First-principles data

[PBEsol (partly with r2SCAN force constants) + T-matrix and Boltzmann transport] ZnInGaO4 (indium gallium zinc oxide) (R3m, no. 160), Sb-for-Ga substitution (SbGa), modeled as ordered, q = +2 defects at 1E20/cm³, no phonon scattering by electrons or holes (remark: the same calculation in r2SCAN missed its lab check on dopants that give free carriers; the defect's scattering is probably a little low; the real, disordered material conducts heat much less well): lattice thermal conductivity at 300 K (perpendicular to c) = 22.1 W/(m K), lattice thermal conductivity at 300 K (along c) = 17.3 W/(m K)
[PBE0-D3(BJ)//ωB97X-D3(BJ)] gas-phase reaction SiCl3(CH2CH2CH3) + Si(NH2)4 → Si(NH2)3(NHSiCl2(CH2CH2CH3)) + HCl, second reactant: a molecular model of an amino group; surface modeled: silicon nitride (remark: not checked against measurements): reaction enthalpy at 298 K = 5.2 kJ/mol
[rev-vdW-DF2] TiCl4 (titanium tetrachloride) (P2_1/c, no. 14) (remark: not checked against measurements; has imaginary modes): harmonic enthalpy of formation at 298 K (from solid Ti and Cl2 gas at 1 bar) = -1.729 eV/atom
[r2SCAN+rVV10] CH4 adsorbed on Si(110), with one H on each top Si atom, coverage 0.80 per nm², intact: net Bader charge on the adsorbate = -0.01 e, vacuum level shift on adsorption = -0.02 eV